Simulation summary

## Ca₂MnSb₂ (Cmc2₁)
r2SCAN+rVV10 shifted to the HSE06 gap results
refractive index at 589 nm for light polarized along a: 4.35
n (E ∥ b, λ = 589 nm): 4.15
index of refraction for c-polarized light (589 nm): 4.36

## Li₄Ba₂SrAs₄ (Immm)
r2SCAN shifted to the HSE06 gap results
refractive index at 589 nm for light polarized along a: 3.13
n (E ∥ b, λ = 589 nm): 3.18
index of refraction for c-polarized light (589 nm): 3.11

## Cs₂RuBr₂Cl₄ (I4/mmm)
r2SCAN+rVV10 shifted to the HSE06 gap results
index of refraction at 589 nm for light polarized perpendicular to the c-axis: 1.94
index of refraction for c-polarized light (589 nm): 1.99

## InPF₆ (R3̄m)
r2SCAN shifted to the HSE06 gap results
index of refraction at 589 nm for light polarized perpendicular to the c-axis: 1.57
index of refraction for c-polarized light (589 nm): 1.59

## C₂₁H₁₃BF₂N₂S (P1̄)
r2SCAN+rVV10 shifted to the HSE06 gap results
refractive index at 589 nm for light polarized at 39° to b: 1.70
refractive index at 589 nm in a direction 40° from the a axis: 2.20
index of refraction at 589 nm for light polarized 34° from the c-axis: 5.84

## alpha-Bi2O3 (P21/c)
r2SCAN shifted to the HSE06 gap results
n (E ∥ b, λ = 589 nm): 2.45
index of refraction for c-polarized light (589 nm): 2.50
n(589 nm) for E ⊥ bc: 2.57
measured: refractive index = 2.45 (monoclinic, at 589 nm, only one index listed)

## Mn₂ScO₅ (Pbam)
r2SCAN+U shifted to the HSE06 gap results
refractive index at 589 nm for light polarized along a: 2.28
n (E ∥ b, λ = 589 nm): 2.41
index of refraction for c-polarized light (589 nm): 2.46

## GdAgTe₂ (P4̄2₁m)
r2SCAN+rVV10 shifted to the HSE06 gap results
index of refraction at 589 nm for light polarized perpendicular to the c-axis: 3.91
index of refraction for c-polarized light (589 nm): 3.83

## Sr₃InP₃ (Pnma)
r2SCAN+rVV10 shifted to the HSE06 gap results
refractive index at 589 nm for light polarized along a: 3.28
n (E ∥ b, λ = 589 nm): 3.26
index of refraction for c-polarized light (589 nm): 3.24

## C13H10BrN3O2 (P-1)
r2SCAN+rVV10 shifted to the HSE06 gap results
refractive index at 589 nm in a direction 29° from the a axis: 1.55
refractive index at 589 nm for light polarized at 38° to b: 1.96
refractive index at 589 nm for light polarized at 52° to b: 2.29

## LiMgBrCl₂ (P2₁/m)
r2SCAN+rVV10 shifted to the HSE06 gap results
n(589 nm) for E ⊥ bc: 1.75
index of refraction for c-polarized light (589 nm): 1.78
n (E ∥ b, λ = 589 nm): 1.78

## Ag₂BiAlS₄ (Pmn2₁)
r2SCAN shifted to the HSE06 gap results
refractive index at 589 nm for light polarized along a: 3.10
n (E ∥ b, λ = 589 nm): 2.64
index of refraction for c-polarized light (589 nm): 2.83

## Cs₂NbCl₅F (I4mm)
r2SCAN+rVV10 shifted to the HSE06 gap results
index of refraction at 589 nm for light polarized perpendicular to the c-axis: 1.80
index of refraction for c-polarized light (589 nm): 1.77

## o'-P₂O₅ (Pnma)
r2SCAN+rVV10 shifted to the HSE06 gap results
refractive index at 589 nm for light polarized along a: 1.67
n (E ∥ b, λ = 589 nm): 1.61
index of refraction for c-polarized light (589 nm): 1.64
measured: refractive index = 1.545 (orthorhombic, form of density 3.0 g/cm3)

## PbNp₂Br₈ (C2/m)
r2SCAN+rVV10 shifted to the HSE06 gap results
index of refraction at 589 nm for light polarized 41° from the c-axis: 2.02
refractive index at 589 nm in a direction 42° from the a axis: 2.18
n (E ∥ b, λ = 589 nm): 2.21

## Rb₂ZrO₃ (Cmcm)
r2SCAN shifted to the HSE06 gap results
refractive index at 589 nm for light polarized along a: 1.76
n (E ∥ b, λ = 589 nm): 1.82
index of refraction for c-polarized light (589 nm): 1.78